Calculated properties

r2SCAN+rVV10 gives trigonal CsLaCdBr6 (P-31c, No. 163) a formation energy of -1.77 eV/atom.

r2SCAN meta-GGA predicts that monoclinic Ba2Pd2Zn (C2/c, No. 15) has a nearest neighbours (Pd–Zn) of 2.66 Å and a nearest neighbours (Ba–Pd) of 3.21 Å.

r2SCAN meta-GGA gives orthorhombic VMn2B4 (Immm, No. 71) a site moments (Mn) of 2.28 μB.

r2SCAN meta-GGA predicts that cubic SrMg2 (Fd-3m, No. 227) has a wavelength (dip in reflectance) of 440 nm and a reflectance (dip in reflectance) of 48 %.

r2SCAN+U predicts that pyrochlore Mn2Sc2O7 has a shear modulus of 132 GPa, a Young's modulus of 332 GPa, a Poisson ratio of 0.25, a density of 4.70 g/cm³, a hydrostatic bulk modulus of 225 GPa and a universal anisotropy index of 0.05.

HSE06 hybrid DFT predicts that trigonal TlMnTeO6 (P312, No. 149) has a computed band gap of 0.00 eV.

r2SCAN meta-GGA gives ZnGa6Sn (P-1) a resistivity times mean free path along worst axis of 10.3 ×10⁻¹⁶ Ω m².

r2SCAN meta-GGA gives tetragonal VMn6Ge (P4/mmm, No. 123) a mean interband ε2 from 800 to 2500 nm of 24.

r2SCAN meta-GGA predicts that orthorhombic Mg2Au8Sn (Immm, No. 71) has a volume of 18.4 Å³/atom.

r2SCAN meta-GGA gives rhombohedral SrNiSi2 (R-3m, No. 166) a states at the Fermi level of 0.29 per eV per atom.

r2SCAN meta-GGA predicts that tetragonal YNi2Sn2 (P4/nmm, No. 129) has a reflectance (450 nm) of 39 %, a reflectance (550 nm) of 43 %, a reflectance (633 nm) of 45 % and a reflectance (650 nm) of 48 %.

r2SCAN meta-GGA gives rhombohedral La4Cd3In (R-3m, No. 166) a magnetic moment of 0.24 μB/atom.

r2SCAN meta-GGA predicts that orthorhombic Pt5Zn2Ge (Pbam, No. 55) has a mean Bader charge (Pt) of -0.46 e, a mean Bader charge (Zn) of 0.76 e and a mean Bader charge (Ge) of 0.77 e.

HSE06 hybrid DFT predicts that monoclinic Na2SrCeS4 (P2/m, No. 10) has a computed least direct gap of 2.28 eV, a computed band gap with spin-orbit coupling of 1.97 eV and a computed least direct gap with spin-orbit coupling of 2.17 eV.

HSE06 hybrid DFT predicts that monoclinic NaAlSeS (Cc, No. 9) has a computed band gap of 4.13 eV.

r2SCAN meta-GGA gives hexagonal Mg7Zn3 (P63mc, No. 186) an absorption of a small sphere in water (400 to 700 nm) of 7.1 μm²/μm³ and an absorption of a small sphere in water (700 to 1350 nm) of 1.8 μm²/μm³.